Simulation summary

Within r2SCAN+rVV10, polar orthorhombic (Pca21) HfO2 with Al on 12.5% of the cation sites and compensating vacancies on 3.12% of the O sites (epitaxially strained to the (111) plane of the polar phase at -2% biaxial strain, in its own lowest-energy orientation, single Hf28Al4O62 SQS) (remark: not checked against measurements; a more distorted form of the stress-free polar phase is lower) is found to have an energy relative to the polar Pca21 film of 0.0 meV per formula unit.

Within RPBE on r2SCAN+rVV10 geometries, one Zr atom on suspended single-layer 1H-WS2 with a vacancy cluster of one W plus its six nearest-neighbour S atoms (remark: not checked against measurements; the empty opening is metastable; leaving the opening costs more) is found to have a barrier to pass through the sheet from where it lands of 0.30 eV.

Within rev-vdW-DF2, MeCpH* → (MeCp)* + H* on the (100) facet of rhodium (MeCpH: 1-methylcyclopentadiene) (remark: not checked against measurements) is found to have a reaction energy (each species adsorbed separately) of -0.74 eV.

Al(CH3)Cp adsorbed on Al-terminated NiAl(100) was studied in r2SCAN+rVV10//rev-vdW-DF2 (remark: the same calculation in rev-vdW-DF2 missed its lab check; an adsorbate's ring lies on the surface, and has nearly left its metal), where its formation energy (against Al(s), CH4(g) and H2(g)) equals 5.15 eV.

Within r2SCAN on HSE06 geometries, La at the Hf position next to Nb at the Hf position in m-HfO2 (charge +1, spin 1/2, about C1 symmetry, nucleus: Hf with 7 O at 2.00 to 2.42 Å, 2.2 Å from the atom with the most spin) (remark: the isotropic part lacks core polarization) is found to have an isotropic ¹⁷⁷Hf hyperfine coupling a of -21.1 MHz and an axial ¹⁷⁷Hf hyperfine coupling b (A∥ = a + 2b) of -0.99 MHz.

SiH3CH3* → SiH2CH3* + H* on F-precovered, Si-terminated TaSi2(10-12) (15.7 F/nm²) (in-plane cell area 1.53 nm²) was studied in RPBE//rev-vdW-DF2 (remark: the layer has a lower arrangement that the search missed; the surface itself rearranges; counts from the reactant's rearranged layer; the search may have missed a lower arrangement of the layer; may include a further rebuilding of the surface; it binds differently on the clean surface), where its energy of the transition state less that on the clean surface, both relative to the gas equals 1.32 eV.

Within LAK ΔSCF on r2SCAN geometries, an In atom (neighbours O at 2.09, 2.12, 2.12, 2.13, 2.25 and 2.46 Å; nearest metal In at 3.10 Å; 2.59 Å from the defect) at interstitial H (charge +1; as a hydroxyl; nearest metals In at 2.5 Å, In at 2.6 Å, In at 2.6 Å, In at 2.8 Å and In at 3.1 Å) in amorphous In-Ga-Zn oxide (In:Ga:Zn = 10:1:1) (remark: not checked against measurements; a learned potential made the glass; includes a lasting rearrangement of the glass; without the cell's charged background, about 0.2 eV higher per unit of positive charge) is found to have a core-level In 3d binding-energy shift (relative to its element's mean in the defect-free film) of -0.10 eV.

the breaking of the Si-O bond in a cluster model of SiO2, Si(OH)2F-OSiH3, on reaction with HF2⁻ in the aqueous phase (with 2 extra explicit water molecules and 1 M etchant, via an associative route) was studied in ωB97M-V/C-PCM//B3LYP-D4 (remark: this method missed its lab check; no saddle was found, so a constrained structure stands in for it), where its Gibbs energy of the third transition state relative to the separated reactants (Si-O breaks, 25 °C) equals 29.3 kJ/mol.